compound, space group, system, functional, result
Zr3SnN, Cmcm, -, DFT (PBEsol), elastic Debye temperature 386.2 K
(100) RaBe2P2 surface, I4/mmm, 9.4 Å thick layer, DFT (PBEsol), ionization energy 3.9 eV
Ir3Ni5, Cmmm, -, r2SCAN meta-GGA, density of states within about 0.4 eV of the Fermi level 1.409 states/eV per atom
ReSeTe, P-1, "sheet, thickness 1 layer", HSE06+D3, cleavage energy 0.3 J/m2